At the optB86b-vdW level, ZnTiO3 (Cmc21) (+1.5% uniaxial strain along [010]) shows an elastic strain energy of 1.052 meV per atom and a stress along the uniaxial loading direction (positive for tension) of 2.332 GPa. According to vdW-DF-C09, BaLaAgS3 (Cmcm) (-1.5% uniaxial strain along [001]) has an elastic strain energy of 1.432 meV per atom and a stress along the uniaxial loading direction (positive for tension) of -1.247 GPa. At the PBEsol level, Li2BaTiO4 (I-42m) (+1.5% uniaxial strain along [001]) shows an elastic strain energy of 0.821 meV per atom and a stress along the uniaxial loading direction (positive for tension) of 1.311 GPa. According to PBEsol, Cs2TiSe3 (Cmcm) (+2% biaxial strain in the (010) plane, other dimensions held) has an elastic strain energy of 4.221 meV per atom and a mean in-plane stress (negative in compression) of 0.957 GPa. According to r²SCAN, cristobalite-type AlPO4 (I-4) (+0.75% uniaxial strain along [100]) has an elastic strain energy of -0.057 meV per atom and a stress along the uniaxial loading direction (positive for tension) of 0.368 GPa. According to r2SCAN+D3(BJ), solid hydrogen peroxide (HO) (+2.4% biaxial strain in the (110) plane, other dimensions held) has an elastic strain energy of 1.381 meV per atom and a mean in-plane stress (negative in compression) of 1.136 GPa. At the PBEsol level, BN (F-43m) (-1% uniaxial strain along [001]) shows an elastic strain energy of 1.399 meV per atom and a stress along the uniaxial loading direction (positive for tension) of -7.217 GPa. According to HSE06+D3(BJ), HfSe3 (P21/m) (-1% biaxial strain in the (001) plane) has an elastic strain energy of 2.439 meV per atom.